Calculated properties

r2SCAN+rVV10 predicts that Bi2CaO5 (Pbca, no. 61) has a mean atomic volume of 15.1 Å³/atom.
DFT (r2SCAN) predicts that Ta15Ba2O32 (R-3, no. 148) has an incompressibility of 146 GPa.
r2SCAN+rVV10 gives GaBe2LiSe4 (I-42m, no. 121) a calculated minimum direct band gap of 3.22 eV.
r2SCAN+U gives Ta2Mn4O9 (P-3c1, no. 165) a theoretical density of 6.84 g/cm³ and a signed distance to the hull of all other phases (positive above) of -21 meV per atom. In experiments on it, the density is 6.81 g/cm³ (hexagonal, Mn4Nb2O9 type, X-ray density).
r2SCAN+rVV10 gives GaMg2LiSe4 (I-42m, no. 121) a formation energy of -1.24 eV/atom.
DFT (r2SCAN) predicts that Lu2Mo2C3 (C2/m) has a formation energy of -0.45 eV/atom.
r2SCAN+rVV10 gives Li2ErCuBr6 (C2) a mean atomic volume of 25.5 Å³/atom.
Boltzmann equation in r2SCAN, with Ag's mass set to 23 predicts that GaZnAgTe3 (Cm, no. 8) (temperature: 300, mass of: Ag, mass: 23.0) has a r2SCAN Boltzmann-transport lattice thermal conductivity κ_lat at 300 K, averaged over x, y and z, with the mass of one element artificially changed of 5.68 W m⁻¹ K⁻¹, a lattice thermal conductivity along the most conductive direction at 300 K (BTE, r2SCAN, atomic mass of one element changed) of 6.46 W m⁻¹ K⁻¹, a r2SCAN BTE phonon thermal conductivity κph in the direction of poorest heat conduction at 300 K, with one element assigned a different mass of 4.94 W m⁻¹ K⁻¹, a lattice thermal conductivity anisotropy κ_max/κ_min at 300 K with one element's mass changed (BTE, r2SCAN) of 1.31, an isotopically pure average lattice thermal conductivity at 300 K (r2SCAN, BTE, one element's mass changed) of 5.77 W m⁻¹ K⁻¹ and a r²SCAN BTE mode-averaged phonon linewidth normalized by frequency at 300 K with mass substitution on one element of 2.30 %.
DFT (r2SCAN) gives MnMoTa4 (P4/mmm, no. 123) a formation energy of -0.10 eV/atom.
r2SCAN+U+rVV10 predicts that CdI2-type NiO2 has a formation energy of -0.67 eV/atom.
derived from AMSET without the carriers' screening of phonons (r2SCAN's bands fitted to HSE06's, with spin-orbit coupling), and from the phonons' Boltzmann equation (r2SCAN+rVV10) predicts that AlSiCN (P3m1, no. 156) has a maximum p-type thermoelectric figure of merit at 900 K (κL scaled from 300 K) of 0.0148.
DFT (r2SCAN) predicts that V3Zn2 (I4/mmm) has a rigidity modulus of 67 GPa and a modulus of elasticity of 169 GPa.
DFT (r2SCAN) gives Bi2Sr3O (Pbam, no. 55) a rigidity modulus of 21 GPa and a modulus of elasticity of 52 GPa.
DFT (r2SCAN) gives ZnTi2B2 (P-6m2, no. 187) an incompressibility of 153 GPa.
DFT (r2SCAN) gives chalcopyrite AlAgTe2 an electronic contribution to the dielectric constant from r2SCAN of 7.61.
DFT (r2SCAN) predicts that Bi2BaCs (Pmmm, no. 47) has a formation energy of -0.79 eV/atom.
hybrid DFT (HSE06) gives HfY2S5 (Pnma, no. 62) a calculated bandgap energy of 2.03 eV.
MPB, on r2SCAN with the gap of HSE06 predicts that KBePO4 (Pna21) has a minimum pitch between two waveguides at 1310 nm of 5763 nm.
DFT (r2SCAN) gives the (130) surface of YCo3Ni2 (Cmmm) a surface energy γ of 1.97 J m⁻².
DFT (r2SCAN) gives the (103) facet of Rh2HoGe2 (I4/mmm, no. 139) a work function Φ of 4.39 eV.
G₀W₀@PBEsol predicts that Pb4TlSe5 (I4/mmm, no. 139) (start: PBEsol) has a G0W0/PBEsol hot-hole lifetime at 2 eV of 5.2 fs, a hole inelastic mean free path at 2 eV (G0W0 on top of PBEsol) of 3.5 nm and an inelastic mean free path λ for electrons at 5 eV from one-shot GW with a PBEsol starting point of 1.9 nm.
DFT (r2SCAN) gives FeB-type HfSi a theoretical density of 10.14 g/cm³, a signed distance to the hull of all other phases (positive above) of -85 meV per atom, a cohesion energy of 6.41 eV/atom and a density of states at the Fermi energy of 0.19 per eV per atom. In experiments on HfSi (Pnma), the density is 10.27 g/cm³ (FeB type).
G0W0 with spin-orbit coupling predicts that InO (I4/mmm, no. 139) has a calculated bandgap energy of 2.01 eV.
DFT (r2SCAN) predicts that the (310) surface of Ho5CuS4 (I4/m) has a work function Φ of 2.87 eV.